Task: estimate the DFT (PBE) result for Zr2SiGe [No. 11].
Answer: lattice constant a 5.364 Å, lattice constant b 3.858 Å, lattice constant c 7.080 Å, density 6.418 g/cm³, mean distance to the nearest neighbour 2.656 Å and β of the conventional cell 90.24 °

Task: estimate the DFT (PBEsol) result for the (11-20) surface of InScZnO4 [R3m] (5.1 Å film).
Answer: electron affinity 3.66 eV